Simulation summary

* tetragonal MgZn2WN4 in I-42m, at 300 K: r²SCAN lattice thermal conductivity κ_L of an individual 100 nm crystallite along the a axis 13 W/(m·K), grain-interior phonon thermal conductivity parallel to b at 100 nm grain size 13 W/(m·K), lattice thermal conductivity along the c axis within a single 100 nm grain 14 W/(m·K)
* Ga4GeSb2Se in I-42m, at 300 K: r²SCAN+rVV10 lattice thermal conductivity κ_L of an individual 100 nm crystallite along the a axis 5.2 W/(m·K), grain-interior phonon thermal conductivity parallel to b at 100 nm grain size 5.2 W/(m·K), lattice thermal conductivity along the c axis within a single 100 nm grain 4.2 W/(m·K)
* tetragonal LiYF4 (lithium yttrium tetrafluoride) in I4_1/a, at 300 K: r²SCAN lattice thermal conductivity κ_L of an individual 100 nm crystallite along the a axis 3.6 W/(m·K), grain-interior phonon thermal conductivity parallel to b at 100 nm grain size 3.6 W/(m·K), lattice thermal conductivity along the c axis within a single 100 nm grain 4.9 W/(m·K)
* monoclinic Bi2MgPtO6 in P2_1/c, at 300 K: r²SCAN lattice thermal conductivity κ_L of an individual 100 nm crystallite along the a axis 3.5 W/(m·K), grain-interior phonon thermal conductivity parallel to b at 100 nm grain size 2.4 W/(m·K), lattice thermal conductivity along the c axis within a single 100 nm grain 2.9 W/(m·K)
* hexagonal Ce3CuGeS7 in P6_3, at 300 K: r²SCAN lattice thermal conductivity κ_L of an individual 100 nm crystallite along the a axis 1.3 W/(m·K), grain-interior phonon thermal conductivity parallel to b at 100 nm grain size 1.3 W/(m·K), lattice thermal conductivity along the c axis within a single 100 nm grain 1.8 W/(m·K)
* CaBi2RuO8 in P2/m, at 300 K: r²SCAN lattice thermal conductivity κ_L of an individual 100 nm crystallite along the a axis 3.1 W/(m·K), grain-interior phonon thermal conductivity parallel to b at 100 nm grain size 3.3 W/(m·K), lattice thermal conductivity along the c axis within a single 100 nm grain 3.0 W/(m·K)
* tetragonal MgNi2O4 in I4_1/amd, at 300 K: r²SCAN+U lattice thermal conductivity κ_L of an individual 100 nm crystallite along the a axis 14 W/(m·K), grain-interior phonon thermal conductivity parallel to b at 100 nm grain size 14 W/(m·K), lattice thermal conductivity along the c axis within a single 100 nm grain 8.6 W/(m·K)
* trigonal LaGaTeO6 in P-31c, at 300 K: r²SCAN lattice thermal conductivity κ_L of an individual 100 nm crystallite along the a axis 5.4 W/(m·K), grain-interior phonon thermal conductivity parallel to b at 100 nm grain size 5.4 W/(m·K), lattice thermal conductivity along the c axis within a single 100 nm grain 4.1 W/(m·K)
* RbTi2(PO4)3 in R-3c, at 600 K: r²SCAN lattice thermal conductivity κ_L of an individual 100 nm crystallite along the a axis 1.5 W/(m·K), grain-interior phonon thermal conductivity parallel to b at 100 nm grain size 1.5 W/(m·K), lattice thermal conductivity along the c axis within a single 100 nm grain 1.7 W/(m·K)
* α-samarium sesquisulfide, at 300 K: r²SCAN lattice thermal conductivity κ_L of an individual 100 nm crystallite along the a axis 1.7 W/(m·K), grain-interior phonon thermal conductivity parallel to b at 100 nm grain size 2.9 W/(m·K), lattice thermal conductivity along the c axis within a single 100 nm grain 1.3 W/(m·K)
* hexagonal Sr7H12Cl2 in P-6, at 300 K: r²SCAN lattice thermal conductivity κ_L of an individual 100 nm crystallite along the a axis 2.9 W/(m·K), grain-interior phonon thermal conductivity parallel to b at 100 nm grain size 2.9 W/(m·K), lattice thermal conductivity along the c axis within a single 100 nm grain 5.7 W/(m·K)
* trigonal ScWMoO6 in P-31c, at 300 K: r²SCAN+U lattice thermal conductivity κ_L of an individual 100 nm crystallite along the a axis 5.8 W/(m·K), grain-interior phonon thermal conductivity parallel to b at 100 nm grain size 5.8 W/(m·K), lattice thermal conductivity along the c axis within a single 100 nm grain 5.5 W/(m·K)
* TbMoO4F in P21/c, at 300 K: r²SCAN lattice thermal conductivity κ_L of an individual 100 nm crystallite along the a axis 1.9 W/(m·K), grain-interior phonon thermal conductivity parallel to b at 100 nm grain size 1.5 W/(m·K), lattice thermal conductivity along the c axis within a single 100 nm grain 2.2 W/(m·K)
* orthorhombic Cs2MnTe2 in Ibam, at 300 K: r²SCAN+rVV10 lattice thermal conductivity κ_L of an individual 100 nm crystallite along the a axis 0.43 W/(m·K), grain-interior phonon thermal conductivity parallel to b at 100 nm grain size 0.41 W/(m·K), lattice thermal conductivity along the c axis within a single 100 nm grain 0.94 W/(m·K)
* SmBr3 in Cmcm, at 300 K: r²SCAN+rVV10 lattice thermal conductivity κ_L of an individual 100 nm crystallite along the a axis 2.5 W/(m·K), grain-interior phonon thermal conductivity parallel to b at 100 nm grain size 0.41 W/(m·K), lattice thermal conductivity along the c axis within a single 100 nm grain 1.9 W/(m·K)
* orthorhombic CuRhSnS4 in Imma, at 300 K: r²SCAN lattice thermal conductivity κ_L of an individual 100 nm crystallite along the a axis 4.0 W/(m·K), grain-interior phonon thermal conductivity parallel to b at 100 nm grain size 3.6 W/(m·K), lattice thermal conductivity along the c axis within a single 100 nm grain 3.3 W/(m·K)
* Gd(SeO3)Cl in Pnma, at 300 K: r²SCAN lattice thermal conductivity κ_L of an individual 100 nm crystallite along the a axis 0.77 W/(m·K), grain-interior phonon thermal conductivity parallel to b at 100 nm grain size 2.4 W/(m·K), lattice thermal conductivity along the c axis within a single 100 nm grain 1.3 W/(m·K)
* Ba3ScIrO6 in R-3c, at 300 K: r²SCAN lattice thermal conductivity κ_L of an individual 100 nm crystallite along the a axis 3.2 W/(m·K), grain-interior phonon thermal conductivity parallel to b at 100 nm grain size 3.2 W/(m·K), lattice thermal conductivity along the c axis within a single 100 nm grain 6.8 W/(m·K)
* hexagonal Gd3WO6Cl3 in P6_3/m, at 600 K: r²SCAN lattice thermal conductivity κ_L of an individual 100 nm crystallite along the a axis 0.88 W/(m·K), grain-interior phonon thermal conductivity parallel to b at 100 nm grain size 0.88 W/(m·K), lattice thermal conductivity along the c axis within a single 100 nm grain 1.9 W/(m·K)
* VO2 in P-1, at 300 K: r²SCAN+U lattice thermal conductivity κ_L of an individual 100 nm crystallite along the a axis 3.0 W/(m·K), grain-interior phonon thermal conductivity parallel to b at 100 nm grain size 4.1 W/(m·K), lattice thermal conductivity along the c axis within a single 100 nm grain 3.5 W/(m·K)
* SrMo2O4(AsO4)2 in P21/c, at 300 K: r²SCAN lattice thermal conductivity κ_L of an individual 100 nm crystallite along the a axis 2.0 W/(m·K), grain-interior phonon thermal conductivity parallel to b at 100 nm grain size 0.97 W/(m·K), lattice thermal conductivity along the c axis within a single 100 nm grain 1.3 W/(m·K)
* monoclinic CrSbSe3 (chromium antimony triselenide) in P2_1/m, at 300 K: r²SCAN+rVV10 lattice thermal conductivity κ_L of an individual 100 nm crystallite along the a axis 2.7 W/(m·K), grain-interior phonon thermal conductivity parallel to b at 100 nm grain size 5.5 W/(m·K), lattice thermal conductivity along the c axis within a single 100 nm grain 0.42 W/(m·K)
* Mn2FeGe5 in P-4n2, at 600 K: r²SCAN (remark: metallic, and in good metals electrons carry most of the heat; the lattice part leaves out scattering by electrons, so may be too high) lattice thermal conductivity κ_L of an individual 100 nm crystallite along the a axis 1.3 W/(m·K), grain-interior phonon thermal conductivity parallel to b at 100 nm grain size 1.3 W/(m·K), lattice thermal conductivity along the c axis within a single 100 nm grain 0.95 W/(m·K)
* tetragonal SmSF in P4/nmm, at 300 K: r²SCAN lattice thermal conductivity κ_L of an individual 100 nm crystallite along the a axis 4.1 W/(m·K), grain-interior phonon thermal conductivity parallel to b at 100 nm grain size 4.1 W/(m·K), lattice thermal conductivity along the c axis within a single 100 nm grain 3.3 W/(m·K)
* trigonal LaFeTeO6 in P-31c, at 300 K: r²SCAN+U lattice thermal conductivity κ_L of an individual 100 nm crystallite along the a axis 4.7 W/(m·K), grain-interior phonon thermal conductivity parallel to b at 100 nm grain size 4.7 W/(m·K), lattice thermal conductivity along the c axis within a single 100 nm grain 3.8 W/(m·K)
* tetragonal FeHfSbO6 in P4_2nm, at 300 K: r²SCAN+U lattice thermal conductivity κ_L of an individual 100 nm crystallite along the a axis 7.1 W/(m·K), grain-interior phonon thermal conductivity parallel to b at 100 nm grain size 7.1 W/(m·K), lattice thermal conductivity along the c axis within a single 100 nm grain 5.8 W/(m·K)
* monoclinic Mg7Si8O22(O2) in C2/m, at 600 K: r²SCAN lattice thermal conductivity κ_L of an individual 100 nm crystallite along the a axis 1.7 W/(m·K), grain-interior phonon thermal conductivity parallel to b at 100 nm grain size 2.2 W/(m·K), lattice thermal conductivity along the c axis within a single 100 nm grain 4.1 W/(m·K)
* CuPdP2O7 in C2/c, at 300 K: r²SCAN lattice thermal conductivity κ_L of an individual 100 nm crystallite along the a axis 4.2 W/(m·K), grain-interior phonon thermal conductivity parallel to b at 100 nm grain size 2.7 W/(m·K), lattice thermal conductivity along the c axis within a single 100 nm grain 3.5 W/(m·K)
* Li6CoO4 in P42/nmc, at 600 K: r²SCAN+U lattice thermal conductivity κ_L of an individual 100 nm crystallite along the a axis 2.8 W/(m·K), grain-interior phonon thermal conductivity parallel to b at 100 nm grain size 2.8 W/(m·K), lattice thermal conductivity along the c axis within a single 100 nm grain 3.1 W/(m·K)
* tetragonal BiPtScO6 in P4_2nm, at 600 K: r²SCAN lattice thermal conductivity κ_L of an individual 100 nm crystallite along the a axis 4.3 W/(m·K), grain-interior phonon thermal conductivity parallel to b at 100 nm grain size 4.3 W/(m·K), lattice thermal conductivity along the c axis within a single 100 nm grain 4.0 W/(m·K)
* rhombohedral Ni2MnSnO6 in R3, at 300 K: r²SCAN+U lattice thermal conductivity κ_L of an individual 100 nm crystallite along the a axis 7.7 W/(m·K), grain-interior phonon thermal conductivity parallel to b at 100 nm grain size 7.7 W/(m·K), lattice thermal conductivity along the c axis within a single 100 nm grain 8.0 W/(m·K)
* AgCuAl2S4 in I-42m, at 600 K: r²SCAN lattice thermal conductivity κ_L of an individual 100 nm crystallite along the a axis 1.7 W/(m·K), grain-interior phonon thermal conductivity parallel to b at 100 nm grain size 1.7 W/(m·K), lattice thermal conductivity along the c axis within a single 100 nm grain 0.63 W/(m·K)